Calculated properties

We ran PET-OMAD-S (machine-learned potential) on RbKH4N2 [Pm] (+1.5% uniaxial strain along [100], other dimensions held) and found that its strain energy is 0.290 meV/atom and its uniaxial stress σ (positive in tension) is 0.436 GPa.
We ran PBE0@PBE on rhombohedral Al2LuLaO6 [R32, #155] (+3% biaxial strain in the (0001) plane) and found that its computed energy gap is 7.11 eV.